First-principles data

Pd₂Ga/diamond (001) by DFT (r2SCAN) → interfacial energy 4.56 J m-2
Re (0001) on top of δ-MoN-structured MoN (101̄1) by r2SCAN+rVV10 → interfacial cleavage energy 4.74 J m-2, work of adhesion W_ad (at most 2γ_metal) 4.74 J m-2, wetting angle θ 61 °, equilibrium interfacial distance d_0 2.00 angstrom
GaN/a-La₀.₉Nb₀.₁O₁.₆ interface by r2SCAN with hybrid band edges (remark: a learned potential made the glass; this method failed a lab check: barrier for electrons) → electron injection barrier 1.679 eV
Mo (110) on top of HfO₂ (210) (polar orthorhombic hafnia type) by r2SCAN+rVV10 → equilibrium interfacial distance d_0 1.50 angstrom
largely disordered Zr₃Ir electrode on a-ZrO₂, with 4.5 O/nm² at the interface by DFT (r2SCAN) (remark: a learned potential made the glass; this method failed its lab check) → effective work function 3.581 eV
L10 NbIr (101)/cubic YSe (100) interface by r2SCAN+rVV10 → work of separation (WoS) 1.95 J m-2, minimum atom–atom distance between film and substrate 2.89 angstrom, ΔΦ (NbIr relative to YSe) 1.61 eV
Fm-3m TaN(100) on Fm-3m Ca(100) by r2SCAN+rVV10 → work of separation (WoS) 1.39 J m-2, minimum atom–atom distance between film and substrate 2.38 angstrom, ΔΦ (TaN relative to Ca) 0.25 eV
crystalline OsV on amorphous Al2O3 with 7 O/nm² between them by DFT (r2SCAN) (remark: a learned potential made the glass; this method failed its lab check) → effective work function 4.882 eV
NbGa₃/diamond (110) by DFT (r2SCAN) → interfacial energy 3.76 J m-2
Ru (0001) on top of N-ended ε-Fe2N-structured Ta₂N (112̄1) by r2SCAN+rVV10 → equilibrium interfacial distance d_0 1.54 angstrom
1L-antimonene on a 1T-TaS₂ electrode by r2SCAN+rVV10 → work of separation without relaxation 0.280 J m-2, monolayer–substrate separation 3.309 angstrom, WF of the contact 5.195 eV, vacuum level shift on adding the 2D layer -0.442 eV
tetragonal CuInSe₂ (110)/cubic CuBr (110) interface by r2SCAN+rVV10 (remark: not checked against measurements) → barrier height for holes going from CuInSe₂ to CuBr -0.15 eV, barrier height for electrons going from CuBr to CuInSe₂ -1.01 eV
1L-ZrNCl on a Pt (111) electrode by r2SCAN+rVV10 with HSE06 band edges (remark: this method failed a lab check: a barrier's change between two contacts, against spectra) → Schottky barrier Φ_n 0.667 eV, Schottky barrier Φ_p 2.214 eV
cubic Ir (111)/cubic Pd₃Sn (111) interface by r2SCAN+rVV10 → work of separation (WoS) 4.00 J m-2, minimum atom–atom distance between film and substrate 2.78 angstrom, ΔΦ (Ir relative to Pd₃Sn) 0.80 eV
Si0.125Ge0.875/Si0.875Ge0.125 on Si(001) by HSE06 + spin-orbit coupling → barrier height for electrons going from Si₀.₁₂₅Ge₀.₈₇₅ to Si₀.₈₇₅Ge₀.₁₂₅ -0.299 eV, barrier height for holes going from Si₀.₁₂₅Ge₀.₈₇₅ to Si₀.₈₇₅Ge₀.₁₂₅ 0.786 eV, calculated bandgap of Si₀.₁₂₅Ge₀.₈₇₅ 0.534 eV, calculated bandgap of Si₀.₈₇₅Ge₀.₁₂₅ 1.022 eV
monoclinic Nb₂O₅ (001)/orthorhombic CaNb₂O₄ (011) interface by r2SCAN+rVV10 with HSE06 band edges → barrier height for holes going from Nb₂O₅ to CaNb₂O₄ -3.12 eV, barrier height for electrons going from CaNb₂O₄ to Nb₂O₅ -1.11 eV
rock-salt ThP (100)/tetragonal Cu₂WS₄ (001) interface by r2SCAN+rVV10 → minimum atom–atom distance between film and substrate 2.87 angstrom, interfacial dipole -1.52 eV
TaN (112̄0) (P6̄m2)/monoclinic Nb₂O₅ (100) interface by r2SCAN+rVV10 → minimum atom–atom distance between film and substrate 2.04 angstrom, interfacial dipole -0.28 eV
Au (001) on top of δ-MoN-structured MoN (0001) by r2SCAN+rVV10 → interfacial cleavage energy 1.99 J m-2, work of adhesion W_ad (at most 2γ_metal) 1.99 J m-2, wetting angle θ 65 °, equilibrium interfacial distance d_0 1.53 angstrom
P63mc Ru7B3(0001) on Pnma Cd2GeAs4(100) by r2SCAN+rVV10 (remark: this method failed a lab check: work of separation) → work of separation (WoS) 2.99 J m-2
TiPt8 on Ga2AsP(110) by DFT (r2SCAN) → interfacial energy 0.04 J m-2
orthorhombic BaTiO₃ (010)/tetragonal SnO (001) interface by r2SCAN+rVV10 → work of separation (WoS) 0.37 J m-2, minimum atom–atom distance between film and substrate 3.27 angstrom, interfacial dipole -0.24 eV
N_Si at the NiSi(010)/Si(001) interface, 1.69 × 10¹⁴ atoms per square centimeter by hybrid DFT (HSE06) (remark: another sort of site lies lower; a nearly equal site gives another shift; a lone dopant may differ; an idealized interface; the same calculation in r2SCAN failed its lab check) → Schottky barrier height for electrons, φ_Bn 0.83 eV, p-type SBH 0.32 eV
PbFCl-type BaHCl (001)/hexagonal CdS (112̄0) interface by r2SCAN+rVV10 → work of separation (WoS) 0.26 J m-2, minimum atom–atom distance between film and substrate 2.70 angstrom, interfacial dipole -0.40 eV